Li4Pd (I4/m) by r²SCAN => density 2.69 g/cm³, energy above competing phases 20 meV/atom, cohesive energy 2.28 eV/atom, states at Fermi level 0.33 per eV per atom
HfMn2Co3Sb3 (Imm2) by r²SCAN => bulk modulus 110 GPa
Y4InTe3 (Cmmm) by r2SCAN+rVV10 => energy of formation -1.34 eV/atom
W2OsC (R-3m) by GGA-PBEsol => bulk modulus 354 GPa
In2TeSe4 (I4/m) by r2SCAN+rVV10 => lattice thermal conductivity along a at 300 K by the Boltzmann equation in r2SCAN 2.93 W/(m K), lattice thermal conductivity along b at 300 K by the Boltzmann equation in r2SCAN 2.93 W/(m K), lattice thermal conductivity along c at 300 K by the Boltzmann equation in r2SCAN 3.94 W/(m K), free path beyond which half of the heat is carried at 300 K by the Boltzmann equation in r2SCAN 50.4 nm, mean lattice thermal conductivity with one isotope of each element at 300 K by the Boltzmann equation in r2SCAN 3.30 W/(m K), share of the heat-carrying phonons' scattering that is by four-phonon collisions at 300 K by the Boltzmann equation in r2SCAN 11.3 %
Mg3MoN4 (P-43m) by r²SCAN => net moment 0.00 μB/atom
La2Y2O5 (R-3m) by r2SCAN, for the best-conducting or the mean polarisation => energy of the lowest plasmon for the best-conducting or the mean polarisation 2.34 eV
LiAl3 (R-3m) by GGA-PBEsol => bulk modulus 57 GPa
Rb3MgTiBr9 (P3m1) by r2SCAN with independent particles and HSE06's gap, at long wavelengths => long-wave birefringence by independent particles 0.017, long-wave refractive index by independent particles 1.92
Tm10Zr4O23 (Amm2) by r2SCAN0 => electronic permittivity 3.28, lowest optical vibration at Γ 36 cm⁻¹, highest vibration at Γ, with the longitudinal shift 796 cm⁻¹
ScGaN2 (Pmc21) by r²SCAN => shear modulus 55 GPa, Young's modulus 148 GPa
elpasolite Cs2KCrF6, (111)-oriented surface by r²SCAN => ionization energy 3.34 eV
Gd3Y13O24 (P1) by HSE => calculated band gap 5.52 eV
DyIr3Be2 (P6/mmm) by r²SCAN (remark: 4f moments left out) => net moment 0.00 μB/atom
Ag2HgSnSe2S2 (C2) by r2SCAN+rVV10 => calculated band gap 0.20 eV
BeSiN2 (beryllium silicon nitride) (P-4m2) by r²SCAN => density 3.27 g/cm³, energy above competing phases 9 meV/atom, cohesive energy 5.90 eV/atom; vs experimental value: BeSiN2 (wurtzite, P63mc): density = 3.24 g/cm³ (X-ray density)